Relaxed structures from a DFT study of an O vacancy near the interface of monoclinic ZrO2(001) on amorphous SiO2

They can include metastable forms and reference structures, such as a clean host or a free molecule. Learned potentials proposed many of the starting structures, and made any amorphous part.

A periodic cell (O355Si78Zr100, charge +1, net moment 1 μB), relaxed in HSE06:
533
Lattice="11.6852 11.6515 0 -11.4247 11.6515 0 0 0 26.6745" pbc="T T T"
O 0.937 18.456 0.015
O -0.949 1.857 0.143
O 0.559 4.116 0.093
O 2.92 8.712 0.119
O 8.252 8.791 0.1
O -3.507 8.92 0.13
O -8.088 11.382 0.092
O 3.54 11.419 0.105
O -0.797 13.478 0.137
O 0.693 15.757 0.066
O 1.218 6.809 0.241
O 2.94 20.251 0.2
O -5.231 15.814 0.352
O 6.377 15.843 0.364
O 0.65 21.013 0.44
O 0.626 9.383 0.529
O -8.614 13.925 0.547
O -1.707 16.895 0.549
O -1.804 5.356 0.57
O -3.893 11.922 0.646
O 2.957 13.948 0.558
O -5.986 7.104 0.731
Zr -5.775 11.497 0.669
Zr 5.767 11.472 0.718
O 7.646 11.955 0.658
O 5.507 7.111 0.792
Zr 3.582 6.828 0.993
Zr -1.435 9.083 1.006
Zr 3.828 18.5 1.084
Zr -1.309 20.883 1.163
Zr 0.811 2.254 1.273
Zr -3.71 4.545 1.286
Zr 0.953 13.896 1.268
Zr -3.631 16.146 1.28
Zr -2.21 12.442 1.433
Zr 9.309 12.507 1.444
Zr -6.669 14.85 1.425
Zr 4.937 14.86 1.44
Zr 0.16 5.642 1.623
Zr -9.119 10.183 1.59
Zr 2.455 10.18 1.584
Zr 0.257 17.288 1.574
Zr 6.908 8.043 1.697
Zr -4.636 8.083 1.712
O 3.681 4.936 1.802
O -10.216 11.963 1.818
O 1.373 11.972 1.823
O -3.044 14.348 1.842
O 3.886 16.605 1.848
O -5.626 9.824 1.917
O 8.534 14.385 1.86
O -0.794 19.07 1.936
O 6.005 9.82 1.951
O -0.796 7.422 2.058
O -1.335 10.793 2.435
O 10.199 10.806 2.447
O -5.924 13.111 2.39
O 5.656 13.123 2.405
O -3.744 6.233 2.503
O -3.611 17.868 2.479
O 0.923 3.816 2.583
O 3.335 8.447 2.603
O -8.211 8.46 2.624
O 1.059 15.478 2.562
O 1.873 18.005 2.735
O -0.621 1.754 2.792
O -2.834 8.735 2.753
O 8.695 8.766 2.804
O -7.674 11.041 2.819
O 3.947 11.045 2.797
O -0.486 13.411 2.777
O 1.743 6.321 2.851
O -5.057 15.688 2.874
O 6.515 15.698 2.882
O 1.354 21.454 3.249
O -1.125 5.17 3.269
O 1.282 9.824 3.297
O -3.217 12.214 3.311
O 8.337 12.231 3.327
O -7.868 14.522 3.261
O 3.698 14.531 3.269
O -0.981 16.842 3.253
O -5.65 7.633 3.486
O 5.956 7.645 3.506
Zr -11.176 11.678 3.723
Zr 0.371 11.661 3.701
Zr -4.198 13.965 3.738
Zr 2.79 16.32 3.719
Zr 2.664 4.661 3.751
Zr -1.952 7.034 3.763
Zr -6.654 9.443 3.792
Zr 4.903 9.428 3.791
Zr 7.348 13.982 3.765
Zr -1.85 18.683 3.751
Zr -2.793 10.4 4.132
Zr -7.404 12.722 4.056
Zr 4.146 12.721 4.062
Zr -0.595 3.399 4.204
Zr -5.174 5.748 4.213
Zr 1.807 8.009 4.166
Zr 8.721 10.415 4.176
Zr -0.461 15.05 4.184
Zr -5.045 17.391 4.209
Zr 1.935 19.659 4.155
O 4.381 5.422 4.523
O -4.813 10.091 4.504
O 6.724 10.103 4.538
O -9.454 12.429 4.457
O 2.106 12.436 4.451
O -2.474 14.718 4.538
O 4.504 17.075 4.527
O -2.605 3.061 4.562
O -0.208 7.61 4.617
O -0.095 19.29 4.551
O 1.318 3.679 5.145
O -0.917 10.661 5.077
O 10.623 10.676 5.077
O -5.517 12.992 5.06
O 6.035 12.995 5.077
O 1.45 15.335 5.13
O -3.14 17.647 5.14
O -3.275 5.993 5.156
O -7.881 8.336 5.196
O 3.681 8.329 5.194
O -0.278 1.487 5.392
O -2.488 8.45 5.419
O -7.102 10.815 5.385
O 4.438 10.811 5.387
O -0.151 13.137 5.378
O -4.734 15.459 5.433
O 6.817 15.461 5.442
O 2.228 17.79 5.404
O -2.362 20.103 5.431
O 2.118 6.124 5.457
O 1.387 9.057 5.949
O -7.795 13.732 5.928
O 3.76 13.725 5.94
O 1.51 20.725 5.915
O -0.966 4.438 5.998
O -3.194 11.416 5.951
O 8.346 11.419 5.983
O -0.837 16.086 5.981
O -5.547 6.675 6.079
O 6.015 6.662 6.081
Zr 1.624 1.755 6.348
Zr -5.197 11.047 6.344
Zr 1.75 13.4 6.337
Zr -2.992 4.091 6.41
Zr 3.976 6.407 6.433
Zr -0.593 8.683 6.402
Zr 6.332 11.051 6.368
Zr -2.862 15.738 6.397
Zr 4.099 18.062 6.416
Zr -0.466 20.342 6.386
Zr -1.431 12.078 6.745
Zr 0.79 5.111 6.834
Zr -3.782 7.411 6.833
Zr -8.412 9.739 6.783
Zr 3.139 9.736 6.787
Zr 10.122 12.082 6.76
Zr -6.059 14.428 6.752
Zr 5.49 14.431 6.761
Zr 0.916 16.757 6.815
Zr -3.655 19.064 6.834
O -9.374 11.545 7.085
O 2.177 11.543 7.085
O 4.428 4.578 7.192
O -4.751 9.205 7.152
O 6.795 9.203 7.16
O -2.357 13.915 7.179
O 9.199 13.918 7.195
O 4.554 16.235 7.189
O -0.122 6.915 7.291
O -0.001 18.567 7.254
O -0.592 10.373 7.676
O -5.176 12.718 7.688
O 6.374 12.724 7.704
O 1.789 15.045 7.746
O -0.464 22.02 7.671
O 1.659 3.392 7.755
O -2.918 5.715 7.812
O -7.525 8.034 7.802
O 4.031 8.034 7.807
O -2.791 17.364 7.8
O 0.124 1.289 8.003
O -6.708 10.596 7.972
O 4.844 10.601 7.981
O 0.254 12.945 7.998
O -4.324 15.298 8.039
O 7.23 15.302 8.046
O 2.491 5.956 8.086
O -2.101 8.252 8.087
O 2.611 17.613 8.057
O -1.971 19.902 8.087
O 2.021 9.38 8.543
O -2.538 11.738 8.548
O 2.141 21.025 8.522
O 9.024 11.741 8.563
O -7.12 14.103 8.569
O 4.435 14.113 8.581
O -0.185 16.4 8.647
O -0.315 4.747 8.665
O -4.839 7.092 8.722
O 6.717 7.092 8.727
Zr -10.445 11.205 8.933
Zr 1.109 11.21 8.934
Zr 3.358 4.245 9.03
Zr -5.828 8.883 8.993
Zr 5.724 8.881 9.001
Zr -3.437 13.545 8.954
Zr 8.115 13.546 8.965
Zr 3.482 15.903 9.021
Zr -1.232 6.571 9.136
Zr -1.104 18.221 9.122
Zr -6.685 12.261 9.321
Zr 4.866 12.266 9.333
Zr 0.159 2.927 9.426
Zr -2.1 9.928 9.393
Zr 9.452 9.922 9.396
Zr 0.291 14.581 9.418
Zr -4.394 5.257 9.482
Zr 2.514 7.625 9.498
Zr -4.263 16.906 9.478
Zr 2.645 19.277 9.486
O -8.691 11.897 9.709
O 2.862 11.908 9.713
O -4.091 9.602 9.781
O 7.461 9.606 9.784
O -1.835 2.442 9.941
O -1.703 14.098 9.929
O -6.274 16.578 9.918
O 5.277 16.584 9.915
O 0.543 7.161 9.972
O 0.669 18.818 9.953
O -0.223 10.232 10.234
O -0.093 21.88 10.233
O 2.025 3.212 10.349
O -4.794 12.513 10.288
O 6.76 12.512 10.3
O 2.157 14.867 10.348
O -2.536 5.418 10.443
O -7.109 7.811 10.425
O 4.445 7.809 10.433
O -2.402 17.071 10.434
O 0.482 0.992 10.608
O -6.354 10.308 10.561
O 5.196 10.307 10.568
O 0.611 12.649 10.609
O -4.014 14.968 10.577
O 7.537 14.968 10.585
O 2.873 5.636 10.681
O 2.995 17.297 10.665
O -1.767 7.962 10.795
O -1.639 19.617 10.788
O 2.125 8.918 11.147
O -7.074 13.29 11.1
O 4.48 13.288 11.114
O 2.255 20.573 11.129
O -2.518 11.049 11.178
O 9.037 11.044 11.187
O -0.22 3.908 11.301
O -0.089 15.567 11.292
O -4.803 6.19 11.582
Zr -9.085 12.866 11.583
Zr 2.467 12.868 11.591
Zr -2.137 15.31 11.644
O -4.669 17.836 11.58
Zr -2.27 3.656 11.651
Zr 4.752 5.966 11.684
Zr -4.43 10.544 11.663
Zr 7.122 10.546 11.668
Zr 4.88 17.624 11.676
Zr 0.114 8.317 11.77
Zr -5.25 13.875 11.83
Zr 6.304 13.877 11.84
Zr 0.241 19.973 11.757
Zr -7.682 9.547 11.931
Zr 3.874 9.544 11.942
Zr -0.723 11.633 11.887
Zr 10.832 11.634 11.888
Zr 1.567 4.631 12.079
Zr 1.698 16.287 12.074
O -3.955 8.841 12.435
O 7.594 8.839 12.434
O -8.509 11.231 12.373
O 3.043 11.231 12.376
Zr -3.081 7.103 12.473
O -6.388 15.529 12.545
O 5.165 15.53 12.544
Zr -2.954 18.754 12.468
O 1.475 6.93 12.609
O 1.602 18.591 12.601
O -0.479 9.916 12.734
O -0.34 21.568 12.731
O 2.569 2.915 12.899
O -4.177 12.345 12.925
O 7.375 12.345 12.934
O -1.734 13.306 12.879
O 9.819 13.303 12.887
O 2.699 14.572 12.908
O -7.544 7.788 13.04
O 4.013 7.779 13.046
O -2.127 4.984 13.145
O -6.061 10.614 13.132
O 5.493 10.618 13.135
O -3.753 14.746 13.086
O 7.802 14.745 13.095
O -1.994 16.633 13.144
O -10.741 12.274 13.22
O 0.812 12.27 13.224
O -0.862 18.773 13.247
O 3.307 5.45 13.318
O -0.988 7.118 13.253
O 3.434 17.112 13.304
Si 2.729 6.94 13.627
O -6.629 13.259 13.639
Si -7.396 14.767 13.59
Si 4.159 14.776 13.597
Si 2.856 18.601 13.618
O 0.47 4.83 13.682
O 4.918 13.262 13.659
Si -3.137 13.374 13.7
Si 8.417 13.372 13.709
O 0.602 16.487 13.676
Si -0.885 5.623 13.989
Si -0.754 17.28 13.987
O 1.582 9.873 14.308
Si -6.377 11.715 14.275
Si 5.175 11.713 14.284
O 1.718 21.534 14.308
O -3.286 18.654 14.445
O -3.402 7.011 14.453
Si -10.739 11.342 14.529
Si 0.815 11.336 14.533
O 2.297 7.456 15.101
O -0.689 11.064 15.122
O 10.865 11.067 15.112
O -7.634 11.177 15.091
O 3.924 11.154 15.097
O -7.488 15.202 15.096
O 4.091 15.248 15.095
O 2.428 19.117 15.095
O -3.226 13.349 15.323
O 8.325 13.347 15.332
O -5.287 11.912 15.435
O 6.266 11.905 15.444
O -1.057 5.396 15.584
Si 1.624 8.852 15.583
O -0.915 17.066 15.586
Si 1.765 20.516 15.583
O 9.082 9.14 15.655
O -2.491 9.157 15.675
O -9.934 12.005 15.788
O 1.628 11.997 15.787
Si -3.227 7.711 15.884
Si -3.108 19.363 15.871
O 0.09 8.719 16.055
Si -1.101 9.834 16.107
O 0.235 20.387 16.067
Si -0.968 21.489 16.098
Si -8.636 11.197 16.339
Si 2.918 11.179 16.342
Si -4.532 13.044 16.289
Si 7.019 13.038 16.297
O 6.871 7.942 16.531
O -5.426 14.394 16.514
O 6.119 14.383 16.527
O -4.673 7.89 16.558
Si -6.82 15.243 16.552
Si 4.729 15.236 16.566
O 2.509 9.639 16.699
O -9.032 9.654 16.696
O 4.749 5.163 16.878
O 4.89 16.791 16.95
O -2.31 18.546 17.047
Si -1.183 5.859 17.125
O -2.398 6.916 17.053
Si -1.073 17.515 17.129
O -7.918 14.601 17.536
O 3.608 14.569 17.507
O 0.2 6.551 17.597
O -1.213 10.406 17.595
O 10.315 10.419 17.581
O 3.547 11.925 17.614
O -8.012 11.952 17.607
O 0.286 18.239 17.626
O -6.92 7.731 17.711
O 4.645 7.729 17.728
O -4.211 12.408 17.738
O 7.343 12.404 17.746
Si -5.424 8.363 17.889
Si 6.141 8.365 17.89
Si 4.228 6.184 18.028
O -5.202 9.956 17.963
O 6.343 9.957 18.018
Si 4.338 17.849 18.051
O 2.752 17.747 18.248
O -1.434 4.697 18.267
O 2.651 6.071 18.282
O -1.304 16.342 18.267
Si -8.356 13.324 18.404
Si 3.192 13.301 18.398
O 1.497 1.684 18.737
O 1.623 13.292 18.741
Si -4.488 11.165 18.769
Si 7.068 11.178 18.796
Si 1.193 6.425 18.857
Si 1.306 18.088 18.861
Si 10.123 10.715 19.141
Si -1.432 10.697 19.154
O 5.024 5.692 19.342
O 6.706 7.727 19.284
O -4.902 7.774 19.32
O -3.038 10.793 19.414
O 8.524 10.812 19.43
O 5.083 17.412 19.413
O -0.651 12.056 19.525
O 10.918 12.069 19.502
Si -0.768 4.412 19.749
O 1.251 7.805 19.674
O -7.444 13.371 19.718
O 4.11 13.377 19.707
Si -0.626 16.048 19.742
O 1.376 19.45 19.709
O 0.609 5.265 19.823
O 0.749 16.904 19.812
Si 0.377 1.483 19.893
O -5.563 11.498 19.929
Si 0.506 13.111 19.903
O -0.406 2.875 20.047
O -0.751 9.515 20.035
O 6.014 11.539 19.966
O -0.263 14.513 20.035
O -0.621 21.178 20.014
Si 6.187 6.462 20.14
Si -5.413 6.514 20.191
O -4.173 5.521 20.415
O -4.004 17.124 20.401
O -9.748 10.203 20.517
O 1.811 10.198 20.513
Si 0.698 9.009 20.568
Si 0.816 20.674 20.57
Si -6.603 12.439 20.722
Si 4.946 12.468 20.737
O -1.753 4.844 20.962
O -1.594 16.473 20.973
O -10.25 12.648 21.241
O 1.3 12.632 21.255
Si -3.206 5.032 21.609
O -6.052 6.902 21.641
O 5.507 6.856 21.569
Si -9.357 11.333 21.623
Si 2.201 11.318 21.631
O -7.752 11.635 21.579
O 3.803 11.645 21.582
O -5.625 13.39 21.573
O 5.887 13.449 21.596
Si -3.055 16.633 21.606
O 0.557 8.56 22.125
O -6.161 15.889 22.083
O 5.345 15.942 22.144
O 0.641 20.256 22.133
O -3.657 15.219 22.189
O 7.864 15.275 22.192
Si -5.168 14.658 22.432
Si 6.356 14.714 22.454
Si 5.071 5.741 22.655
Si 5.213 17.444 22.742
O -3.189 6.195 22.765
O -3.067 17.789 22.771
O -9.838 10.723 23.074
O 1.741 10.684 23.077
O 3.582 5.854 23.21
O 3.748 17.613 23.35
Si 0.779 9.408 23.482
Si 0.912 21.09 23.488
O -5.39 17.559 23.944
O -5.461 5.909 23.998
O -5.355 14.131 23.963
O 6.204 14.184 23.987
Si -4.049 6.652 24.074
O -0.649 9.882 24.05
Si -3.952 18.233 24.063
O -0.501 21.518 24.151
O -4.293 8.227 24.324
O 7.323 8.159 24.355
O -1.157 12.328 24.43
O 10.383 12.346 24.431
O 1.86 16.348 24.417
O -0.205 3.003 24.515
O 1.737 4.701 24.46
O -0.023 14.598 24.498
O -3.15 10.488 24.574
O 8.422 10.453 24.58
O 1.557 20.158 24.64
Si 3.251 5.187 24.656
O 1.379 8.486 24.671
O -7.877 13.085 24.674
O 3.699 13.133 24.689
Si 3.348 16.86 24.731
O -0.667 17.074 24.786
O -0.724 5.53 24.858
Si -1.622 10.841 24.887
Si 9.931 10.867 24.916
Si -6.598 14.083 24.973
Si 4.972 14.13 25.008
O -7.256 15.547 25.024
O 4.307 15.597 25.094
Si 0.492 15.995 25.129
Si 0.357 4.381 25.159
Si -0.346 1.627 25.301
Si -0.186 13.235 25.301
O -3.287 6.077 25.387
Si 7.48 9.406 25.39
Si -4.152 9.477 25.36
O -3.243 17.579 25.382
O 3.492 6.221 25.822
O -5.491 10.263 25.781
O -10.279 12.725 25.758
O 1.311 12.698 25.774
Si -1.689 17.752 25.832
Si -1.751 6.254 25.868
O 6.153 10.143 25.899
O 3.421 17.837 25.973
O -1.3 7.763 26.109
Si -8.643 12.729 26.061
Si 2.946 12.752 26.076
Si 1.482 19.899 26.231
Si 1.421 8.289 26.27
O -6.17 13.479 26.436
O -1.479 10.838 26.508
O 10.035 10.885 26.537
O 5.41 13.505 26.457
